First-principles data

tetragonal PtS by r2SCAN (remark: without LO-TO splitting) -> highest optical phonon frequency at Γ 473 cm^-1
BaAlTe2F (P4/mmm) by PET-MAD-S 1.6 (machine-learned potential) (remark: without LO-TO splitting) -> highest optical phonon frequency at Γ 223 cm^-1